Calculated properties

- activated complex in the gas-phase protolytic reaction between MoI4 and H2O2 that yields Mo(OOH)I3 and HI, triplet channel: ωB97X-D3(BJ) Mo-I distance (breaking bond) 2.86 Å, Mo-I Mayer bond order (breaking bond) 0.62, H-O distance (breaking bond) 1.46 Å, H-O Mayer bond order (breaking bond) 0.21, Mo-O distance (forming bond) 2.04 Å, Mo-O Mayer bond order (forming bond) 0.93